Computed values

K₉NTe₃ (Pm-3m, No. 221) by r2SCAN meta-GGA -> shear modulus (Hill average) 8.50 GPa, Young's modulus (Hill average) 21.80 GPa, elastic constant C11 27.71 GPa, elastic constant C12 11.14 GPa, elastic constant C44 8.65 GPa
AsNO (Cc, No. 9) by r2SCAN meta-GGA -> shear modulus (Hill average) 28.79 GPa, Young's modulus (Hill average) 71.23 GPa, Poisson's ratio (Hill average) 0.237, longitudinal speed of sound in a polycrystal 4.639 km/s, transverse speed of sound in a polycrystal 2.723 km/s
CaY₂Pt₃ (P4/mmm, No. 123) by PET-OMat-S (machine-learned potential) -> shear modulus (Hill average) 31.76 GPa, Young's modulus (Hill average) 84.63 GPa, elastic constant C11 128.4 GPa, elastic constant C12 67.19 GPa, elastic constant C13 61.37 GPa, elastic constant C33 122.0 GPa
Na₄Ba₂SrCaBi₄ (C2/m, No. 12) by SevenNet-0 (machine-learned potential) -> shear modulus (Hill average) 9.68 GPa, Young's modulus (Hill average) 25.31 GPa, Poisson's ratio (Hill average) 0.307, longitudinal speed of sound in a polycrystal 2.547 km/s, transverse speed of sound in a polycrystal 1.344 km/s, elastic Debye temperature 137.6 K